PBEsol with a finer k-mesh on r2SCAN+rVV10 geometries gives the short-circuited Ru(0001)/Pca2_1-ZrO2(111)/Ru(0001) heterostructure (6 cation planes thick, hcp Ru strained to fit the film, abrupt single-domain model, polarization counted from cubic fluorite, with 1/2 N added for each outermost cation at its top interface, polarized toward the top interface) (remark: not checked against measurements; includes any change in the interface's reconstruction) an uncorrected N incorporation energy at the stoichiometric interface, referenced to N2 at 0 K of -1.14 eV per N added.
PBEsol with a finer k-mesh on r2SCAN+rVV10 geometries predicts that a shorted capacitor of wurtzite Al0.67Sc0.33N (0001) between W(110) electrodes (8 cation planes thick, ordered alloy with zigzag chains of the rarer cation, bcc W strained to fit the film, abrupt single-domain model, with 2/3 N added for each outermost cation at its top interface, polarized away from the top interface) (remark: not checked against measurements; an electrode reconstructed; includes any change in the interface's reconstruction) has an uncorrected N incorporation energy at the stoichiometric interface, referenced to N2 at 0 K of -0.66 eV per N added.